{"formula": "Al₄PAsSb₂(112̄0)", "sg": "#156", "case": "4.1 Å thick film", "xc": "HSE06 hybrid DFT", "VBM depth below vacuum [eV]": 5.9}